Within r²SCAN, La2PdCu3 intermetallic (Pmma) is found to have an E_form of -0.39 eV atom⁻¹.
Within r²SCAN, the (310) surface of LiSi (lithium silicide) (I4_1/a) is found to have a vacuum work function of 3.69 eV.